DFT results

When ordered Rb0.5Na0.5VO3 [C2/c] is calculated with r²SCAN shifted to the HSE06 gap, the refractive index at long wavelengths is 1.86, the electronic permittivity is 3.44, the refractive index at 589 nm is 1.90, the birefringence at long wavelengths is 0.117, the birefringence at 589 nm is 0.123 and the Abbe number is 25.

When monoclinic Cd3TeO6 is calculated with r²SCAN shifted to the HSE06 gap, the refractive index at long wavelengths is 2.03, the electronic permittivity is 4.13, the refractive index at 589 nm is 2.09, the birefringence at long wavelengths is 0.021, the birefringence at 589 nm is 0.018 and the onset of direct absorption at 1 per μm is 3.26 eV.

When Hg1 Na2 Se2 [I4/mmm] is calculated with r²SCAN+rVV10 shifted to the HSE06 gap, the refractive index at long wavelengths is 2.14, the electronic permittivity is 4.59, the refractive index at 589 nm is 2.30, the birefringence at long wavelengths is 0.667, the birefringence at 589 nm is 0.790 and the onset of direct absorption at 1 per μm is 2.53 eV.

When RbTlAl2Cl8 [R-3] is calculated with r²SCAN shifted to the HSE06 gap+SOC, the refractive index at long wavelengths is 1.69, the electronic permittivity is 2.87, the refractive index at 589 nm is 1.72, the birefringence at long wavelengths is 0.007, the birefringence at 589 nm is 0.008 and the Abbe number is 38.